{"formula": "Ru-site Sn in the Σ5 (310)/[001] symmetric tilt GB of RuAl with the CsCl structure", "case": "GB solute coverage = 1.18 atoms nm⁻²", "xc": "LAK + Landauer transport", "remark": "the same calculation in r2SCAN missed its lab check on pure metals' clean boundaries; may not be converged", "solute-induced increase in specific grain boundary resistance [fΩ m²]": 0.030, "resistance-area product [fΩ m²]": 2.60, "mean electron reflectivity [%]": 77.2, "Landauer G/A [×10¹⁵ S/m²]": 0.2966}
{"formula": "B at the Σ3 (112)[1-10] symmetric tilt grain boundary in fcc Ir", "case": "interstitial, 5.52 solute atoms per nm²", "xc": "PBEsol + SOC + Landauer transport", "remark": "the same calculation in r2SCAN missed its lab check on pure metals' clean boundaries; may not be converged", "solute-induced increase in specific grain boundary resistance [fΩ m²]": -0.048, "resistance-area product [fΩ m²]": 0.553, "mean electron reflectivity [%]": 51.3, "Landauer G/A [×10¹⁵ S/m²]": 0.9273}
{"formula": "Si substituting for Al at the Σ11 (113)[1-10] symmetric tilt grain boundary in L12 Al3Sc", "case": "0.9 solute atoms per nm²", "xc": "r²SCAN + Landauer transport", "remark": "this method missed its lab check on pure metals' clean boundaries; may not be converged", "solute-induced increase in specific grain boundary resistance [fΩ m²]": -0.020, "resistance-area product [fΩ m²]": 1.72, "mean electron reflectivity [%]": 49.6, "Landauer G/A [×10¹⁵ S/m²]": 0.2881}
{"formula": "W impurity at the hcp Ru (20-21)[1-210] symmetric tilt GB", "case": "Ru-site substitution, solute areal density 4.18 nm⁻²", "xc": "LAK + Landauer transport", "remark": "the same calculation in r2SCAN missed its lab check on pure metals' clean boundaries; may not be converged", "solute-induced increase in specific grain boundary resistance [fΩ m²]": 0.089, "resistance-area product [fΩ m²]": 0.555, "mean electron reflectivity [%]": 45.5, "Landauer G/A [×10¹⁵ S/m²]": 0.8195}
{"formula": "sulfur at the asymmetric Σ75 (3 -4 0)/(2 -11 10) grain boundary with 52.2° misorientation in body-centered cubic molybdenum", "case": "lowest-lying configuration found, 2.69 solute atoms nm⁻²", "xc": "LAK + Landauer transport", "remark": "the same calculation in r2SCAN missed its lab check on pure metals' clean boundaries", "solute-induced increase in specific grain boundary resistance [fΩ m²]": 0.166, "resistance-area product [fΩ m²]": 1.16, "mean electron reflection probability for incidence from the (3 -4 0) grain [%]": 57.3, "mean electron reflection probability for incidence from the (2 -11 10) grain [%]": 56.6, "Landauer G/A [×10¹⁵ S/m²]": 0.4890}
{"formula": "Co substituting for Al at the (211) twin boundary in θ-CuAl2", "case": "GB solute coverage = 1.36 atoms nm⁻²", "xc": "PBEsol + Landauer transport", "remark": "the same calculation in r2SCAN missed its lab check on pure metals' clean boundaries; may include another fault beside the boundary; what a magnetic solute adds depends strongly on the functional; the functionals differ on the solute's moment; may not be converged; its magnetic state is unsure", "solute-induced increase in specific grain boundary resistance [fΩ m²]": 0.179, "resistance-area product [fΩ m²]": 1.05, "mean electron reflectivity [%]": 50.8, "Landauer G/A [×10¹⁵ S/m²]": 0.4857}
{"formula": "C interstitial at the asymmetric Σ75 (3 -4 0)/(2 -11 10) GB (θ = 52.2°) in CsCl-structured NiAl", "case": "number 3 of 108 candidate sites, most stable first, ranked by a machine-learned force field, solute areal density 0.81 nm⁻²", "xc": "LAK + Landauer transport", "remark": "the same calculation in r2SCAN missed its lab check on pure metals' clean boundaries; may depend on the cell's size; may not be converged", "solute-induced increase in specific grain boundary resistance [fΩ m²]": 0.019, "resistance-area product [fΩ m²]": 0.797, "mean electron reflection probability for incidence from the (3 -4 0) grain [%]": 44.8, "mean electron reflection probability for incidence from the (2 -11 10) grain [%]": 45.4, "Landauer G/A [×10¹⁵ S/m²]": 0.5655}
{"formula": "S segregated to the Σ11 (113)[1-10] symmetric tilt GB in face-centred cubic Cu", "case": "Cu-site substitution, solute areal density 1.18 nm⁻²", "xc": "r²SCAN + Landauer transport", "remark": "this method missed its lab check on pure metals' clean boundaries; may not be converged", "solute-induced increase in specific grain boundary resistance [fΩ m²]": 0.179, "resistance-area product [fΩ m²]": 0.244, "mean electron reflectivity [%]": 21.7, "Landauer G/A [×10¹⁵ S/m²]": 0.8890}
{"formula": "Ru segregated to the Σ11 (113)[1-10] symmetric tilt GB in face-centred cubic Rh", "case": "Rh-site substitution, solute areal density 8.35 nm⁻²", "xc": "PBEsol + Landauer transport", "remark": "the same calculation in r2SCAN missed its lab check on pure metals' clean boundaries; the solute hardly binds there; the solute's site lies off the boundary plane; may not be converged", "solute-induced increase in specific grain boundary resistance [fΩ m²]": 0.086, "resistance-area product [fΩ m²]": 0.288, "mean electron reflectivity [%]": 40.3, "Landauer G/A [×10¹⁵ S/m²]": 1.401}
{"formula": "substitutional S (Ni site) at the (011) twin boundary of NiSi in the MnP structure", "case": "GB solute coverage = 1.51 atoms nm⁻²", "xc": "r²SCAN + Landauer transport", "remark": "this method missed its lab check on pure metals' clean boundaries; may not be converged", "solute-induced increase in specific grain boundary resistance [fΩ m²]": 0.35, "resistance-area product [fΩ m²]": 2.18, "mean electron reflectivity [%]": 55.1, "Landauer G/A [×10¹⁵ S/m²]": 0.2526}
{"formula": "Cl at the asymmetric 61.9° grain boundary (1 -5 5)/(-7 -1 1) (Σ17) in fluorite CoSi2", "case": "lowest-lying configuration found, 3.96 solute atoms nm⁻²", "xc": "PBEsol + Landauer transport", "remark": "the same calculation in r2SCAN missed its lab check on pure metals' clean boundaries; the solute changed the boundary's structure; a lower structure may exist; may not be converged", "solute-induced increase in specific grain boundary resistance [fΩ m²]": -0.42, "resistance-area product [fΩ m²]": 2.44, "mean electron reflection probability for incidence from the (1 -5 5) grain [%]": 66.3, "mean electron reflection probability for incidence from the (-7 -1 1) grain [%]": 66.1, "Landauer G/A [×10¹⁵ S/m²]": 0.2716}
{"formula": "P on Ti sites of the (011) twin boundary in the C54 polymorph of TiSi2", "case": "solute coverage 3.53 nm⁻², axes a < b < c", "xc": "r²SCAN + Landauer transport", "remark": "this method missed its lab check on pure metals' clean boundaries; may not be converged", "solute-induced increase in specific grain boundary resistance [fΩ m²]": 1.21, "resistance-area product [fΩ m²]": 2.04, "mean electron reflectivity [%]": 55.5, "Landauer G/A [×10¹⁵ S/m²]": 0.2720}